Ca2Rh6B in Fm-3m, (111) surface, 4.7 Å film; PBEsol; work function: 3.7 eV
Sc1 Te1 in P63/mmc, (11-20) surface plane, 8.1 Å slab; HISS; work function: 3.4 eV